Calculated properties

G0W0 from r2SCAN + r2SCAN+rVV10 relaxation energies run on MgZnSe2 (P-4m2, tetragonal), interstitial N atom (N_i), alloy with an ordered atomic arrangement (remark: a lower state may be missing; the host's gap may be too narrow; not converged with the cell's size; not checked against measurements) finished: (−/0) charge transition level above the VBM = 1.83 eV
DFT-HSE06 run on cubic GaAs, Te-vacancy pair (Te_As–V_Ga), most stable geometry for each charge state (remark: the spin is unsure) finished: (−/0) charge transition level above the VBM = 0.27 eV, d(ET − EV)/dp, 0/-1 level = -14 meV/GPa, d[EC − ε(0/-1)]/dP = 131 meV/GPa
DFT-HSE06 run on 4H-SiC, Al-Si pair (Al_Si–Si_C), most stable geometry for each charge state (remark: the pair may not be bound; not checked against measurements) finished: (−/0) charge transition level above the VBM = 1.47 eV, d(ET − EV)/dp, 0/-1 level = 10 meV/GPa, d[EC − ε(0/-1)]/dP = -8 meV/GPa
DD-RSH-CAM run on wurtzite CdS (P63mc, hexagonal), vanadium substitutional on Cd (remark: less sure for a partly filled d or f shell; this method missed its lab check) finished: (0/+) charge transition level above the VBM = 1.93 eV, (0/+) charge transition level below the CBM = 0.88 eV